First-principles data

## InAgS in Cmme
PET-MAD-S 1.6 (machine-learned potential) results
cell volume per atom: 29.6 Å³/atom

## Pb2HfRuO6 in P4/mmm, P = 9 GPa
DFT (PBE) results
cell volume per atom: 12.9 Å³/atom

## TiV2NbO8 in Cmmm
DFT (r2SCAN) results
electronic density of states near the Fermi level (within about 0.4 eV): 0.310 states/eV per atom
spin polarisation near the Fermi level: 98.32 %
maximum atom-resolved spin moment: 1.418 μB

## GeSi4 in R-3m, biaxial ε_∥ = -1.5%, (0001) plane
DFT (PBE) results
lattice parameter c: 48.04 angstrom
ρ_calc: 2.995 g/cm3
average nearest-neighbor distance: 2.362 angstrom
min. Ge–1NN distance: 2.378 angstrom
maximum first-shell Ge–neighbour separation r_max: 2.422 angstrom

## HfZrSiGeO8 in Imm2
DFT (r2SCAN) results
remark: doubtful: it includes the strain energy of another functional's geometry
formation enthalpy: -2.96 eV per atom

## SnPBr in P3m1
GW (G0W0@LDA) results
calculated energy gap: 1.26 eV

## Pt, biaxial ε_∥ = -0.5%, (001) plane
DFT (PBEsol) results
electronic density of states near the Fermi level (within about 0.2 eV): 1.878 states/eV per atom
Fermi velocity averaged over the Fermi surface: 4.077 10⁵ m/s

## AgCuNiSn in F-43m, biaxial ε_∥ = +0.5%, (001) plane
PET-MAD-S 1.6 (machine-learned potential) results
cell volume per atom: 15.0 Å³/atom

## BiFeO3 in R3c, -1.5% biaxial strain in the (0001) plane, other dimensions held
PET-OMat-S (machine-learned potential) results
remark: not the ground state
strain energy per atom: 6.067 meV atom⁻¹
average in-plane stress (tensile positive): -5.218 GPa

## H4MnO2Cl2 in C2/m
DFT (PBEsol) results
remark: not the ground state
arithmetic mean of the Voigt and Reuss shear moduli: 6.36 GPa
VRH Young's modulus: 17.28 GPa
maximum atom-resolved spin moment: 4.037 μB
polycrystalline Poisson's ratio ν (Hill average): 0.358
polycrystalline longitudinal sound velocity: 3.513 km s⁻¹
v_t (polycrystal): 1.654 km s⁻¹

## HfNbS4, sheet, -1.2% uniaxial strain along a shortest lattice vector
SevenNet-l3i5 (machine-learned potential) results
strain energy per atom: 1.089 meV atom⁻¹
σ_2D (uniaxial, tensile positive): -0.822 N/m

## Mg4GeSiO8 in P3m1
rigid-ion Morse (force field) results
remark: without LO-TO splitting
highest phonon wavenumber at q = 0 (without LO–TO splitting): 887 cm^-1

## HfZrTi2O8 in C222, -0.75% biaxial strain in the (001) plane
DFT (PBEsol) results
cell volume per atom: 12.6 Å³/atom

## Al3SbP2As2 in Fmm2
DFT (PBEsol) results
electronic density of states near the Fermi level (within about 0.2 eV): 0.203 states/eV per atom

## Mn6AuAlC2 in P4/mmm
DFT (PBEsol) results
magnetization M: 1.04 μB/atom

## SiGe in I-4m2, +1% strain applied along the [110] axis
Tersoff (force field) results
lowest zone-centre optic mode frequency (negative when imaginary): 143.9 cm^-1

## ScCu in Pm-3m, at the lattice parameters of YCu
WC results
calculated energy gap: 0.00 eV
experimental value: unstrained ScCu (CsCl type, Pm-3m): band gap = 0 eV (a metal, no gap)

## ZrWMo4N6 in P3m1, P = 2 GPa
DFT (PBEsol) results
relative volume change: -0.560 %

## cubic perovskite CsCaF3, biaxial ε_∥ = -2%, (001) plane
MACE-MPA-0+D3(BJ) (machine-learned potential) results
strain energy per atom: 5.374 meV atom⁻¹
average in-plane stress (tensile positive): -2.372 GPa

## In5Sn in R32
DFT (PBEsol) results
cell volume per atom: 25.9 Å³/atom

## In2NAs in Pmn2_1
DFT (PBE) results
cell volume per atom: 21.8 Å³/atom

## Cu2NiSn in Pm, +3% shear strain between [001] and [010]
LDA (VWN) results
electronic density of states near the Fermi level (within about 0.2 eV): 0.432 states/eV per atom

## Mg2Zn3O5 in R3m
DFT (PBE) results
formation enthalpy: -1.95 eV per atom

## K3CrGe2O7 in C2/c
PBE+U results
formation enthalpy: -2.10 eV per atom